Computed values

1. scandium germanide Sc₅Ge₃ (P6₃/mcm), molybdenum substitutional on scandium (8-fold site), 1 out of 20: WC (remark: doubtful: it includes the strain energy of another functional's geometry) energy of substitution 1.2 eV